DFT results

- trigonal ordered Ga0.5Al0.5N [P3m1, no. 156], P3m1 order with 33% unlike pairs: PBE (remark: doubtful: it includes the strain energy of another functional's geometry) ΔE relative to the P3m1 ordered structure (17% unlike pairs) 0.444 meV/atom
- monoclinic BiSbSeTe2 [P2/m, no. 10]: PBE+D3(BJ) total energy with respect to the P21/m-ordered phase 0.234 meV/atom
- WCrS6 [P4/mmm]: PBEsol V/N 23.6 A^3/atom
- monoclinic ordered Sn0.5Si4.5C [Cm, no. 8], -3% uniaxial strain along [010], other dimensions held: PET-OMat-S (machine-learned potential) strain energy Es 8.046 meV/atom, σ (uniaxial, tension positive) -4.941 GPa
- Li3Ni3AgO8 [R-3m]: PBEsol V/N 9.3 A^3/atom
- Rb2EuBe2F8 [R-3m]: PBE+U V/N 15.1 A^3/atom
- orthorhombic Bi2La [Cmce, no. 64]: PET-OMat-S (machine-learned potential) V/N 33.5 A^3/atom
- monoclinic O3Sn2Sr [P2_1/m, no. 11]: MS2 (remark: doubtful: it includes the strain energy of another functional's geometry) E_form -1.72 eV/atom
- hexagonal Be2ClN2Y [P-6m2, no. 187]: PBE E_form -0.96 eV/atom
- PbO, sheet, -0.5% biaxial strain in its plane: PBE strain energy Es 0.439 meV/atom, mean in-plane stress (σxx + σyy)/2 (negative in compression) -0.279 N/m
- diamond-cubic Ge [Fd-3m]: r2SCAN melting temperature Tm 1360 K; vs measured: melting point 936 °C (fcc)
- monoclinic ordered MoSe0.25Te1.75 [Pm, no. 6], -2.4% biaxial strain in the (001) plane, other dimensions held: HSE06@PBE calculated minimum direct energy gap 1.115 eV